DFT results

At the r2SCAN+rVV10 level, an isolated slab with 6 metal-atom layers built from bulk ferroelectric Pca21 HfO$_2$ in the (010) orientation (polar axis c, with 1 × (3 O replaced by 2 N) on each face per 26 Å² cell) (remark: the same calculation in HSE06 missed its lab check; the k-mesh can miss a band edge) shows an IE from the bulk valence band edge (two-face mean) of 7.56 eV.